First-principles data

With r2SCAN, we obtain for neutral La on the Au site in monoclinic AuLa<sub>2</sub>Ge in #11 (32-atom cell, from the pure elements) a formation energy of 1.9 eV.

Calculations on a neutral Y vacancy defect (site 1 of 2) in monoclinic ZrY<sub>2</sub>CaP<sub>4</sub> in #10 (32-atom cell, from the pure elements) with PBEsol yield a formation energy of 6.6 eV.

Calculations on a neutral Mg vacancy in MgV2Ga4 in I4/mmm (28-atom cell, from the pure elements) with vdW-DF (remark: doubtful: it includes the strain energy of another functional's geometry) yield a formation energy of -0.4 eV.

With r²SCAN+D3(BJ)-ATM, we obtain for a neutral Rh-on-Zn antisite in Rh4CuZnGa2 in P4/mmm (32-atom cell, from the pure elements) a formation energy of 1.9 eV.

With HSE06, we obtain for a neutral Ir vacancy defect in tetragonal IrPtBaGe<sub>2</sub> in #119 (25-atom cell, from the pure elements) (remark: doubtful: it includes the strain energy of another functional's geometry) a formation energy of 1.1 eV.

Calculations on a neutral Pd vacancy defect in tetragonal AlPdFeHf in #119 (32-atom cell, from the pure elements) with PET-OMat-S (machine-learned potential) yield a formation energy of 1.6 eV.

Calculations on a neutral W vacancy defect in monoclinic WNbS<sub>3</sub>Te in #6 (36-atom cell, from the pure elements) with rev-vdW-DF2 (remark: doubtful: it includes the strain energy of another functional's geometry) yield a formation energy of 3.8 eV.

Calculations on a neutral Hf vacancy in HfZrTiPd2Ni2As4 in Pm (44-atom cell, from the pure elements) with HSE06 (remark: doubtful: it includes the strain energy of another functional's geometry) yield a formation energy of 3.9 eV.

With vdW-DF-C09, we obtain for a neutral H interstitial defect in tetragonal Al<sub>6</sub>PtSr in #123 (32-atom cell, from the pure elements) (remark: doubtful: it includes the strain energy of another functional's geometry) a formation energy of 0.4 eV.

With HSE06, we obtain for a neutral Hf vacancy defect in trigonal Ga<sub>3</sub>Ta<sub>2</sub>Hf<sub>3</sub> in #162 (48-atom cell, from the pure elements) (remark: doubtful: it includes the strain energy of another functional's geometry) a formation energy of 4.6 eV.

With LAK, we obtain for neutral Hf on the Pt site in orthorhombic PtHfSi<sub>2</sub> in #31 (32-atom cell, from the pure elements) (remark: doubtful: it includes the strain energy of another functional's geometry) a formation energy of 1.4 eV.

Calculations on a neutral Cu vacancy defect in a sheet of copper(II) sulfate (24-atom cell, from the pure elements) with WC (remark: doubtful: it includes the strain energy of another functional's geometry) yield a formation energy of 1.1 eV.

With HSE06, we obtain for neutral Mg on the Ni site in monoclinic NiMg<sub>11</sub>Sr in #12 (52-atom cell, from the pure elements) (remark: doubtful: it includes the strain energy of another functional's geometry) a formation energy of 0.1 eV.

Calculations on a neutral Au vacancy defect in cubic ZnAu in #198 (32-atom cell, Zn-rich) with HSE06 (remark: doubtful: it includes the strain energy of another functional's geometry) yield a formation energy of 0.5 eV.

Calculations on a neutral Hf vacancy (site 1 of 2) in MgHf4S8 in C2/m (26-atom cell, from the pure elements) with r2SCAN yield a formation energy of 3.2 eV.

Calculations on a neutral N interstitial defect in tetragonal Au<sub>12</sub>Pd<sub>3</sub>Mg in #123 (32-atom cell, from the pure elements) with r2SCAN yield a formation energy of 2.8 eV.